First-principles data

## pristine molybdenum (110) substrate, surface Mo atom (bonded to 10 Mo, and to S of the adsorbate; level with the adsorbate-free surface's top heavy atom) beside reacted SF6 (split into S (on Mo) and 6 × F (on Mo)), adsorbed at a surface density of 0.89 × 10¹⁴ per cm²
RPBE ΔSCF on r2SCAN+rVV10 geometries results
remark: its lab check passed, but had no case like this; other products may be lower
binding energy of the Mo 3d5/2 photoemission line (zero at the Fermi level, calibrated using one measured line): 227.78 eV
ΔEB(Mo 3d5/2) relative to the substrate line: -0.12 eV